Calculated properties

A neutral yttrium-on-gallium antisite defect (Y_Ga) in Ga2MgY2 (P4/mbm, #127) (supercell of 30 atoms) was studied in SG4, where its density of electronic states g(E) within roughly 0.4 eV on either side of the Fermi level equals 0.672 states/eV per atom.

A neutral vacant ruthenium site (Vac_Ru) (next to 4 Al and 4 Nb) in Al3Nb2Ru6Ti (I4/mmm, #139) (supercell of 24 atoms) was studied in HSE06 hybrid DFT, where its density of electronic states g(E) within roughly 0.4 eV on either side of the Fermi level equals 0.245 states/eV per atom.

Within r2SCAN meta-GGA, a molybdenum substitutional on tantalum (Mo_Ta) in Cr4ScTa (F-43m, #216) (25% Mo doping) is found to have a density of electronic states g(E) within roughly 0.4 eV on either side of the Fermi level of 0.564 states/eV per atom.

A tin substitutional on arsenic (Sn_As) in skutterudite As12LaRu4 (1-in-24 replacement) was studied in DFT (PBEsol), where its density of electronic states g(E) within roughly 0.4 eV on either side of the Fermi level equals 0.424 states/eV per atom.

Within DFT (PBEsol), a neutral vacant sulfur site (Vac_S) in Hf6NS (P-31c, #163) (supercell of 32 atoms) is found to have a density of electronic states g(E) within roughly 0.4 eV on either side of the Fermi level of 0.599 states/eV per atom.

Within DFT (PBEsol), Al16MoTa2Ti4W (Pm, #6) (remark: doubtful: the cells may differ in a second way, such as a distortion that only some of them made, so their differences needn't come from the stated change) is found to have a density of electronic states g(E) within roughly 0.4 eV on either side of the Fermi level of 0.522 states/eV per atom and an energy relative to the composition-weighted average of Ti2TaMoAl8 and Ti2TaWAl8 in their Amm2 forms of -2.089 meV atom⁻¹.

Within optPBE-vdW, a neutral vacant hafnium site (Va_Hf) in C3HfNbV (P3m1, #156) (supercell of 24 atoms) is found to have a density of electronic states g(E) within roughly 0.4 eV on either side of the Fermi level of 0.366 states/eV per atom.

Within HSE06 hybrid DFT, a neutral vacant zinc site (Vac_Zn) in In2ScZn (Cmcm, #63) (supercell of 32 atoms) is found to have a density of electronic states g(E) within roughly 0.4 eV on either side of the Fermi level of 0.367 states/eV per atom.